{"compound": "HfZr4Hg", "space_group": "P4/mmm", "method": "PET-OMat-S (machine-learned potential)", "remark": "without LO-TO splitting", "top optical phonon [cm-1]": 167}
{"compound": "MoPt3S8", "space_group": "C2/m", "method": "r2SCAN+rVV10", "mean distance from the S site to its 3 nearest neighbours [Å]": 2.401}
{"compound": "Y2CBrCl", "space_group": "P1", "method": "N12-SX", "calculated band gap [eV]": 1.62}
{"compound": "Co4PdNi", "space_group": "P-6m2", "method": "GGA-PBEsol", "remark": "without LO-TO splitting", "top optical phonon [cm-1]": 315}